IrPtO4 (Cmmm) was studied in GGA-PBE, where its near-Fermi-level density of states (DOS, window half-width ≈ 0.2 eV) equals 0.704 states/eV per atom.